A (110) slab of CoNiAl2 (Pmm2, #25) (slab thickness = 8.7 Å) was studied in PBE, where its work function equals 4.5 eV.